Calculations on melt-quenched amorphous Ge0.48Te0.2Se0.32 with r2SCAN+rVV10 (remark: a learned potential made the glass; its conductivities tend to be high) yield a Cahill-Pohl minimum thermal conductivity at 300 K of 0.33 W/(m K), a Cahill-Pohl minimum thermal conductivity at high temperature of 0.34 W/(m K), a longitudinal speed of sound of 2.68 km/s and a transverse speed of sound of 1.49 km/s.